{"compound": "trigonal CsMnFeCl6", "space_group": "P312", "method": "r²SCAN + SOC", "μ_orb of Mn (spins ∥ c) [μ_B]": 0.004, "μ_orb of Fe (spins ∥ c) [μ_B]": 0.032, "μ_orb of Cl (spins ∥ c) [μ_B]": 0.002, "orbital magnetic moment of manganese with spins along [110] [μ_B]": 0.003, "orbital magnetic moment of iron with spins along [110] [μ_B]": 0.034, "orbital magnetic moment of chlorine with spins along [110] [μ_B]": 0.002}
{"compound": "Cs2Pr2NpSe6", "space_group": "C2/m", "method": "r²SCAN+rVV10", "remark": "4f levels left out", "E_form (SOC) [eV per atom]": -1.903}
{"compound": "orthorhombic BaAl4O7", "space_group": "Pmn2_1", "system": "titanium-on-aluminum substitution, site 4b at 0.12 0.68 0.48, in the growth that favours it most", "method": "r²SCAN with HSE06 band edges", "E_form at the VBM (q = 0) [eV]": 1.28}
{"compound": "rhombohedral Au4SnP10", "space_group": "R3m", "method": "r2SCAN", "root-mean-square displacement of gold along the c axis at 298 K [Å]": 0.101, "298 K rms displacement ⟨u_⊥c²⟩^(1/2) of gold atoms [Å]": 0.193, "root-mean-square displacement of tin along the c axis at 298 K [Å]": 0.211, "298 K rms displacement ⟨u_⊥c²⟩^(1/2) of tin atoms [Å]": 0.096, "root-mean-square displacement of phosphorus along the c axis at 298 K [Å]": 0.081, "298 K rms displacement ⟨u_⊥c²⟩^(1/2) of phosphorus atoms [Å]": 0.088}
{"compound": "orthorhombic Nb6VAl", "space_group": "Cmmm", "method": "r²SCAN + SOC", "m_orb(V) for M ∥ b [μ_B]": -0.041, "vanadium orbital moment m_orb for S ∥ a [μ_B]": -0.044}
{"compound": "monoclinic WO3", "space_group": "P2_1/c", "method": "r2SCAN", "electron polaron mass [m0]": 1.4, "effective mass of the hole polaron [m0]": 14}
{"compound": "AuCl2", "space_group": "P-1", "method": "r²SCAN+rVV10 shifted to the HSE06 gap", "direct contribution to the absorption coefficient at 589 nm [per μm]": 36}
{"compound": "hexagonal Fe2(HPO3)3", "space_group": "P6_3/m", "system": "at 300 K", "method": "r²SCAN+U", "τ_median of heat carriers along the axis of smallest κ [ps]": 25}
{"compound": "orthorhombic Co2Mn3O8", "space_group": "Pmn2_1", "method": "r2SCAN", "T_C [K]": 221, "magnetic transition temperature from mean-field theory (MFT) [K]": 334, "spin wave (SW) bandwidth W_SW [meV]": 76, "spin-wave stiffness constant D [meV Å²]": 344, "exchange constant A [pJ/m]": 3.1}
{"compound": "Cu3AuIn", "space_group": "Imma", "method": "r2SCAN", "Au-site V_zz [×10²¹ V/m²]": -7.82, "asymmetry parameter η of the Au EFG tensor": 0.43, "magnitude of e²qQ/h at the Au site [MHz]": 103, "highest Au NQR frequency [MHz]": 53.3}
{"compound": "andalusite (Al2SiO5)", "system": "nitrogen-on-oxygen substitution, site 4g at 0.42 0.64 0, in the growth that favours it most", "method": "r²SCAN with HSE06 band edges", "E_form at the VBM (q = +2) [eV]": 0.55}
{"compound": "CuHgInTe3", "space_group": "Cm", "method": "GW (G0W0@HSE06)", "calculated bandgap [eV]": 0.68}
{"compound": "monoclinic FeTaTe3", "space_group": "P2_1/m", "method": "r2SCAN", "mean local plus induced spin moment per Fe atom [μ_B]": 2.77, "mean local plus induced spin moment per Ta atom [μ_B]": 0.28}
{"compound": "rhombohedral Ba3Pd7Pt2", "space_group": "R-3m", "method": "r2SCAN", "Pt-site V_zz [×10²¹ V/m²]": -9.57, "asymmetry parameter η of the Pt EFG tensor": 0.00}
{"compound": "Ir2AuIn4", "space_group": "R-3m", "method": "r2SCAN", "magnitude of e²qQ/h at the Au site [MHz]": 602, "highest Au NQR frequency [MHz]": 301}
{"compound": "Li4RhIrO6", "space_group": "C2", "system": "193Ir Mössbauer spectrum", "method": "r2SCAN", "quadrupolar splitting for Ir [mm/s]": 4.35, "Ir-site V_zz [×10²¹ V/m²]": 28.1, "asymmetry parameter η of the Ir EFG tensor": 0.17}
{"compound": "tetragonal SrRh2O4", "space_group": "I4_1", "method": "r2SCAN", "Sr-site V_zz [×10²¹ V/m²]": -4.44, "asymmetry parameter η of the Sr EFG tensor": 0.89, "magnitude of e²qQ/h at the Sr site [MHz]": 32.7, "highest Sr NQR frequency [MHz]": 5.09, "Rh-site V_zz [×10²¹ V/m²]": 16.5, "asymmetry parameter η of the Rh EFG tensor": 0.63}
{"compound": "MgCd3Te4", "space_group": "I-42m", "system": "interstitial Cd", "method": "r²SCAN+rVV10 with HSE06 band edges", "remark": "further charges may be stable", "zero-phonon energy for hole capture at a centre of charge 0 [eV]": 1.46, "relaxation energy for hole capture in charge state 0 [eV]": 0.23, "average phonon energy for hole capture in charge state 0 [meV]": 17, "PL peak position for radiative hole capture by the 0 charge state [eV]": 1.23, "PL band width W(300 K) for hole capture by the 0 state [eV]": 0.26}
{"compound": "rhombohedral Sc4MgAgIn2", "space_group": "R-3m", "method": "r2SCAN", "elastic tensor component C44 [GPa]": 31.7}
{"compound": "orthorhombic La2Ag3Au4", "space_group": "Fmmm", "method": "r2SCAN", "asymmetry parameter η of the La EFG tensor": 0.04, "Au-site V_zz [×10²¹ V/m²]": -13.7, "asymmetry parameter η of the Au EFG tensor": 0.81}
{"compound": "tetragonal CaNiAuSi2", "space_group": "I-4m2", "system": "Mössbauer signal from 197Au nuclei", "method": "r2SCAN", "quadrupolar splitting for Au [mm/s]": 0.18, "Au-site V_zz [×10²¹ V/m²]": 1.69, "asymmetry parameter η of the Au EFG tensor": 0.00}
{"compound": "cubic V3Fe", "space_group": "Pm-3n", "method": "r2SCAN", "remark": "With all its spins parallel, the crystal lies 24 meV per spin above this order in r2SCAN, which is far more than in the model. So its spins don't follow the model, and none of these values can be relied on", "antiferromagnetic ordering temperature [K]": 114, "Curie-Weiss temperature θ_CW [K]": 145}
{"compound": "M'-LuTaO4", "space_group": "P2/c", "system": "tungsten-on-tantalum substitution, in the growth that favours it most", "method": "r²SCAN with HSE06 band edges", "formation energy with the Fermi level at midgap [eV]": -0.62}
{"compound": "hexagonal Ti3Ni2In3", "space_group": "P-62m", "method": "r2SCAN", "mean local plus induced spin moment per Ni atom [μ_B]": 0.40}